## amorphous Al2O3 with a surface OH density of 7.2 nm⁻², O atom (bonded to C, and to Al of the surface; accepting an H bond from O) of intact adsorbed 2,2,6,6-tetramethyl-3,5-heptanedione (enol), adsorption density 0.45 nm⁻²
r²SCAN+rVV10 results
remark: one small patch, and a learned potential made the glass; the surface is metastable, as it has a lower form
bonded O–C distance: 1.26 Å
length of the O-Al bond to the substrate: 1.89 Å
accepted H-bond length (H···acceptor, O donor): 2.04 Å
perpendicular height above the outermost heavy atom of the adsorbate-free substrate: -0.1 Å

## rhombohedral lanthanum aluminium oxide in R-3c, #167, cobalt substituting for aluminum
HSE06 results
remark: not converged with the cell's size; less sure for a partly filled d or f shell; r2SCAN misplaces the host's 4f levels; a charge may not be stable; the host's gap may be too narrow; this method missed its lab check
transition level ε(+1/+2) measured from the VBM: 0.00 eV
transition level ε(+1/+2) measured down from the CBM: 5.48 eV

## amorphous phase of In-Ga-Zn-O with 5:1:6 cation stoichiometry, O atom (neighbours Ga at 1.85 Å (which has 4 O), Zn at 1.97 Å (4 O), Zn at 2.10 Å (4 O), In at 2.24 Å (6 O); 3.59 Å from the defect) at an O vacancy (charge 0; the missing O was bonded to 2 In and 2 Zn; nearest metals In at 1.8 Å, In at 1.9 Å, Zn at 2.0 Å, Zn at 2.6 Å and Ga at 3.7 Å)
r2SCAN results
remark: such values missed their lab check; a learned potential made the glass
¹⁷O C_Q: -2.40 MHz
quadrupolar asymmetry: 0.40

## Aurivillius-phase SrBi2Ta2O9 in Cmc21, Ga on Ta's site, with the pure elements as reservoirs
r²SCAN with HSE06 band edges results
remark: not checked against measurements
formation energy with the Fermi level at midgap: 6.13 eV
q minimizing the formation energy E_f(q) at EF = Eg/2 above the VBM: -2 e

## Cl-terminated Si(100)-(2×1) with 3.4 Cl per nm² replaced by F, one impact of a neutral 25 eV Ar atom, vertical incidence, aimed 0.1 Å from the highest Si, line passing 0.58 Å from an F at z = +1.5 Å and 0.10 Å from an Si at z = 0 (z up from the top), slab 0 K
r²SCAN molecular dynamics results
remark: one trajectory, not a mean
maximum depth d_max of Ar below the topmost host atom (negative above it): -0.79 Å
nearest approach of the impinging particle to any chlorine atom: 2.55 Å
nearest approach of the impinging particle to any fluorine atom: 1.58 Å
nearest approach of the impinging particle to any silicon atom: 2.31 Å
maximum Si recoil energy in the slab: 7.01 eV
maximum Cl recoil energy in the slab: 1.45 eV

## *CH3CH2CH3 → *CH3CHCH3 + *H on Ni2Al3(10-11) (Al-terminated)
harmonic transition-state theory on r²SCAN+rVV10//rev-vdW-DF2 results
remark: the same calculation in rev-vdW-DF2 missed its lab check on barriers
log10 k_fwd (s⁻¹) at 200 °C: 1.8
log10 k_fwd (s⁻¹) at 300 °C: 3.5
log10 k_fwd (s⁻¹) at 400 °C: 4.8
log10 kb (s⁻¹ per site, unit coverages) at 300 °C: -0.4
log10 of the probability of reaction per surface impingement from the gas at 300 °C: -8.8

## amorphous phase of In-Ga-Zn-O with 4:1:1 cation stoichiometry, 48 In atoms, pristine, quenched model 5
r2SCAN results
remark: not checked against measurements; a learned potential made the glass
std dev of initial-state ΔBE(In 1s) over atomic sites: 0.29 eV
min. In 1s ΔEB (initial state, vs. mean): -0.61 eV
maximum ΔEB(In 1s) (initial-state, relative to the atoms' mean): 0.67 eV

## InGaZnO4 (R3m) with Br on 6.25% of the O sites (3.1×10²¹ cm⁻³), crystal with Ga and Zn in separate layers, periodic array of neutral dopants, site beside 1 Ga and 3 Zn, at the undoped r2SCAN lattice, site symmetry 3m, no spin-orbit coupling
r2SCAN results
remark: not checked against measurements; the structure may be peculiar to so small a cell; the Fermi level is uncertain
EF relative to the CB edge: 1.776 eV